Compound; Space group; System; Method; Remark; Result
monoclinic HfO2; P21/c; Zr on Hf's site next to interstitial Cu, charge +1; DFT-r2SCAN; -; "q_Bader(Hf) for one atom 3.1 Å from the defect center 2.66 e; q_Bader(O) for one atom 3.1 Å from the defect center -1.35 e; q_Bader(Hf) for one atom 3.2 Å from the defect center 2.62 e; q_Bader(O) for one atom 3.2 Å from the defect center -1.35 e; q_Bader(Hf) for one atom 3.3 Å from the defect center 2.60 e; q_Bader(O) for one atom 3.6 Å from the defect center -1.36 e"
amorphous HfO2 between TiN(001) electrodes; -; "Hf atom (bonded to 6 O at 1.95 to 2.50 Å and 1 N at 2.31 Å; bonded to the added O; 2.4 Å into the amorphous HfO2 from the electrode's outer plane) at interstitial O (1.9 Å into the amorphous HfO2 from the electrode's outer plane) in a stack"; DFT-r2SCAN; "one small model of the interface; the stack has a lower, rebuilt form; includes a wider rearrangement of the stack; atoms move off their sites"; "Bader charge on Hf in the ground state 2.66 e; number of electrons gained by the core-ionized atom in bands within ~1 eV of EF 0.47"